Calculated properties

At the r²SCAN level, CuMnNpS4 (space group Imma) shows a density of states at the Fermi level with spin-orbit coupling of 0.28 per eV per atom.
At the r²SCAN level, PtAu2Zn3 (space group C2/c) shows a density of states at the Fermi level with spin-orbit coupling of 0.30 per eV per atom.
According to r²SCAN, Hf3Fe2Zn3 (space group P-62m) has a density of states at the Fermi level with spin-orbit coupling of 0.54 per eV per atom and a cohesive energy Ec including the spin-orbit interaction of 4.09 eV atom⁻¹.
At the r²SCAN level, CuAu5 (space group Cmmm) shows a density of states at the Fermi level with spin-orbit coupling of 0.29 per eV per atom.
According to r²SCAN, CaAuGa4 (space group Cmcm) has a density of states at the Fermi level with spin-orbit coupling of 0.22 per eV per atom.
At the r²SCAN level, Y2IrPdGa4 (space group Amm2) shows a density of states at the Fermi level with spin-orbit coupling of 0.49 per eV per atom.
According to r²SCAN, ZrIr6Si4 (space group P-6m2) has a density of states at the Fermi level with spin-orbit coupling of 0.45 per eV per atom and a cohesive energy Ec including the spin-orbit interaction of 6.49 eV atom⁻¹.
At the r²SCAN level, MgHfPdZn (space group F-43m) shows a density of states at the Fermi level with spin-orbit coupling of 0.49 per eV per atom.
According to r²SCAN+rVV10, simple cubic Bi (space group Pm-3m) has a density of states at the Fermi level with spin-orbit coupling of 0.55 per eV per atom.
According to r²SCAN, La4Ir4Ge3 (space group C2/c) has a density of states at the Fermi level with spin-orbit coupling of 0.32 per eV per atom.
At the r²SCAN level, Sc4Ag3Sn (space group P4/mmm) shows a density of states at the Fermi level with spin-orbit coupling of 0.75 per eV per atom.
According to r²SCAN, Ir2Si (space group Pnma) has a density of states at the Fermi level with spin-orbit coupling of 0.46 per eV per atom and a cohesive energy Ec including the spin-orbit interaction of 6.27 eV atom⁻¹.
At the r²SCAN level, LaSnOS2 (space group P4/nmm) shows a density of states at the Fermi level with spin-orbit coupling of 0.22 per eV per atom.
At the r²SCAN level, Sr6Ca3Ir (space group Cmcm) shows a density of states at the Fermi level with spin-orbit coupling of 0.84 per eV per atom.
At the r²SCAN level, Ta6Mn5Fe (space group Immm) shows a density of states at the Fermi level with spin-orbit coupling of 0.46 per eV per atom and a cohesive energy Ec including the spin-orbit interaction of 5.60 eV atom⁻¹.
According to r²SCAN, La2RhAgAu (space group P21/m) has a density of states at the Fermi level with spin-orbit coupling of 0.71 per eV per atom.
At the r²SCAN level, HfIr2 (space group C2/m) shows a density of states at the Fermi level with spin-orbit coupling of 0.41 per eV per atom and a cohesive energy Ec including the spin-orbit interaction of 7.13 eV atom⁻¹.
At the r²SCAN level, V12IrSn3 (space group Pmmm) shows a density of states at the Fermi level with spin-orbit coupling of 0.88 per eV per atom.
At the r²SCAN level, LaIr2B2 (space group Fddd) shows a density of states at the Fermi level with spin-orbit coupling of 0.39 per eV per atom and a cohesive energy Ec including the spin-orbit interaction of 6.64 eV atom⁻¹.
According to r²SCAN, Ba2Rh4InSn (space group P-3m1) has a density of states at the Fermi level with spin-orbit coupling of 0.42 per eV per atom.
According to r²SCAN, MnCu5Au6 (space group P2/m) has a density of states at the Fermi level with spin-orbit coupling of 0.31 per eV per atom.
At the r²SCAN level, Ag5Au2Zn (space group Pbam) shows a density of states at the Fermi level with spin-orbit coupling of 0.28 per eV per atom.
At the r²SCAN level, CePtSi (space group I41md) shows a density of states at the Fermi level with spin-orbit coupling of 1.14 per eV per atom.
At the r²SCAN level, PtAu2Zn7 (space group P3m1) shows a density of states at the Fermi level with spin-orbit coupling of 0.27 per eV per atom.
According to r²SCAN, Pd2Au3Bi4 (space group C2/m) has a density of states at the Fermi level with spin-orbit coupling of 0.42 per eV per atom.
According to r²SCAN, Y3Ir2PtZn3 (space group P-62m) has a density of states at the Fermi level with spin-orbit coupling of 0.56 per eV per atom and a cohesive energy Ec including the spin-orbit interaction of 4.65 eV atom⁻¹.
According to r²SCAN, TaPd7 (space group I4/mmm) has a density of states at the Fermi level with spin-orbit coupling of 0.34 per eV per atom.
At the r²SCAN level, Mg4TaNb3N8 (space group R-3m) shows a density of states at the Fermi level with spin-orbit coupling of 0.30 per eV per atom and a cohesive energy Ec including the spin-orbit interaction of 5.72 eV atom⁻¹.
At the r²SCAN level, Ca2InSn (space group P4/mmm) shows a density of states at the Fermi level with spin-orbit coupling of 0.31 per eV per atom.
According to r²SCAN, Hf2Rh3Pd3 (space group Pmmm) has a density of states at the Fermi level with spin-orbit coupling of 0.77 per eV per atom.
According to r²SCAN, Na2CoTe2F (space group P-3m1) has a density of states at the Fermi level with spin-orbit coupling of 0.19 per eV per atom.
At the r²SCAN level, Ti5RhIr6 (space group Immm) shows a density of states at the Fermi level with spin-orbit coupling of 0.47 per eV per atom and a cohesive energy Ec including the spin-orbit interaction of 6.46 eV atom⁻¹.